## bulk Janus 3R-MoSSe
PET-OMat-S (machine-learned potential) results
remark: doubtful: it includes the strain energy of another functional's geometry
ΔHf: -0.75 eV/atom

## Mg2ZnO3 in P3m1
DFT (r2SCAN) results
electron effective mass: 0.33 m0

## Sr2PbZrO6 in No. 225
MS2 results
electron effective mass: 0.38 m0

## FeNiAl12 in No. 38
DFT (PBE) results
largest single-site spin moment (m_max): 0.000 Bohr magnetons

## AgCuAl in No. 12
DFT (PBEsol) results
bulk modulus K: 127 GPa

## NiRu in No. 123
PET-OMat-S (machine-learned potential) results
remark: without LO-TO splitting
highest Γ-point phonon frequency: 231 cm⁻¹

## Li3Pt in No. 225
PET-MAD-S 1.6 (machine-learned potential) results
softest optical mode frequency at q = 0 (negative if unstable): 200.8 cm⁻¹

## simple cubic tin, 2 GPa
optB86b-vdW results
N(E) within ~0.2 eV of EF: 0.555 states/eV per atom
Fermi-surface average of vF: 13.27 10⁵ m/s

## In3Al3PSb5 in Pm
DFT (PBEsol) results
ΔHf: -0.11 eV/atom

## Ru2AsS in Pmm2, at 10 GPa
DFT (PBEsol) results
cell volume per atom: 14.4 Å3/atom

## Mg5Co9Sb7 in P-6
DFT (PBE) results
remark: doubtful: it includes the strain energy of another functional's geometry
ΔHf: 0.08 eV/atom

## GaAl3As4 in No. 164
DFT (PBEsol) results
unit cell dimension a: 3.746 Å
unit-cell edge length c: 12.09 Å
density ρ: 5.088 g/cm^3
mean nearest-neighbor separation: 2.628 Å
shortest As–neighbor distance in the first coordination shell: 2.617 Å
longest As bond length in the first coordination shell: 2.679 Å

## Sc2O2Se in No. 139, 10 GPa
DFT (PBE) results
orientationally averaged effective hole mass (harmonic average): 0.466 m0

## Ti2N2O in No. 36
DFT (r2SCAN) results
theoretical Eg^dir: 2.489 eV

## Ti3InN in Pm-3m, +1.5% uniaxial strain along [110]
vdW-DF-cx results
cell volume per atom: 14.5 Å3/atom

## Co2Ni2GeSi3 in Pm, -0.5% biaxial strain in the (001) plane
DFT (PBE) results
theoretical band-gap energy: 0.00 eV

## Ba-122 (Ba122), [001] axis strained uniaxially by +1.6%
DFT (PBEsol) results
N(E) within ~0.2 eV of EF: 0.668 states/eV per atom
E_strain: 0.920 meV/atom
tension-positive uniaxial stress: 0.861 GPa

## FeAs2 in Pnnm
PET-OMAD-S+D3(BJ) (machine-learned potential) results
arithmetic mean of the Voigt and Reuss shear moduli: 87.10 GPa
Young's modulus (Voigt–Reuss–Hill average): 220.2 GPa

## Zr3Cu in No. 221, [111] axis strained uniaxially by -1.5%
DFT (PBEsol) results
N(E) within ~0.2 eV of EF: 1.195 states/eV per atom
Fermi-surface average of vF: 3.029 10⁵ m/s
E_strain: 1.126 meV/atom
tension-positive uniaxial stress: -1.290 GPa

## In3NP2 in No. 156
PET-MAD-S 1.6 (machine-learned potential) results
ΔHf: -0.14 eV/atom

## MgSiSb2 in No. 166
PET-OMAD-S (machine-learned potential) results
ΔHf: 0.02 eV/atom

## MoMn3O8 in No. 10, biaxial ε∥ = -1%, (001) plane
DFT (PBE) results
total magnetic moment per atom: 0.26 μB/atom

## SnZn3Se4 in No. 123
PET-OMat-S (machine-learned potential) results
softest optical mode frequency at q = 0 (negative if unstable): -87.87 cm⁻¹

## Mn2Co4InAl in R-3m
MACE-MPA-0 (machine-learned potential) results
bulk modulus K: 157 GPa